RhPdAg4 in Pmmm
functional: PBEsol
remark: without LO-TO splitting
highest phonon wavenumber at q = 0 (without LO–TO splitting): 201 cm-1

BaAuZn2 in R3m
functional: PBEsol
V/N: 24 Å³ per atom

HfNbC2 in R-3m, +3% equibiaxial strain in (11-20)
functional: PBEsol
resistivity ρ at 300 K: 24 uOhm cm

LiMgCuSn in F-43m, cell parameters taken from LiMgPtSn
functional: r2SCAN
nearest-neighbor distance averaged over all atoms: 2.788 angstrom
avg. NN distance at the Cu site (8 neighbors): 2.788 angstrom

SrPb3S4 in R-3m, +1% uniaxial strain along [1-100]
functional: r2SCAN
strain energy: 0.548 meV/atom
axial stress under uniaxial loading (tensile positive): 0.657 GPa

Pt3Rh in Pm-3m
functional: PBEsol
V/N: 15 Å³ per atom

Nb2CN in Imm2
functional: HSE06
electronic DOS in a window of about ±0.4 eV centered on the Fermi energy: 0.398 states/eV per atom
highest phonon frequency at q = 0 for the cell used in the calculation: 638.5 cm-1
NbN–NbC mixing energy (P-6m2 endmembers as reference): -26.32 meV/atom

GeZr2O6 in Cm
functional: PBEsol
ΔEf: -2.8 eV per atom

CuAl3As2Te2 in P-4m2
functional: r2SCAN
remark: without LO-TO splitting
highest phonon wavenumber at q = 0 (without LO–TO splitting): 378 cm-1

delafossite CuInO2 in R-3m, sheared by +2.4% between the [0001] and [1-100] axes
functional: PBEsol
lowest zone-centre optic mode frequency (negative when imaginary): 124.7 cm-1

Ta2W3CN4 in P3m1
functional: MACE-MPA-0 (machine-learned potential)
G_Hill: 136.8 GPa
aggregate Young's modulus Y (VRH): 365.8 GPa
C11: 588.6 GPa
C12: 266.3 GPa
C13: 249.3 GPa
C33: 662.7 GPa

Sc3Pt2Au in P4/mmm
functional: revTPSS
remark: doubtful: it includes the strain energy of another functional's geometry
ΔEf: -1.0 eV per atom